Simulation summary

According to PBEsol ΔSCF on r2SCAN+rVV10 geometries, a C atom (in C9H24N3Zr; bonded to 3 H and N; one of 3 alike) of the adsorbed product of the step N-H* + Zr(NEtMe)4 → N-Zr(NEtMe)3* + HNEtMe on Si3N4(0001) (β phase, NH2: 6.0 nm⁻², NH: 6.0 nm⁻²) (coverage 0.67 × 10¹⁴ cm⁻²) (remark: not checked against measurements; the product may have lower forms) has a core-level C 1s binding-energy shift (relative to C bonded to 3 H and N in gaseous Zr(NEtMe)4, a mean over 4 such atoms) of -1.58 eV.
At the PBEsol ΔSCF on r2SCAN+rVV10 geometries level, a C atom (bonded to 3 H and N; one of 2 alike) of intact adsorbed AlH3(NEtMe2) on hydroxylated (0001) surface of α-Al2O3 with a bridging OH density of 15.3 nm⁻² (coverage 0.73 × 10¹⁴ cm⁻²) (remark: not checked against measurements) shows a core-level C 1s binding-energy shift (relative to C bonded to 3 H and N in gaseous AlH3(NEtMe2)) of -1.24 eV.